Sr2Au3InGa4 (P-4m2); r2SCAN; volume: 21.9 Å³ per atom